Calculated properties

crystal  symmetry  functional  electron-phonon coupling λ
Ba2V5As5  I4/m, #87  linear response in PBEsol  0.43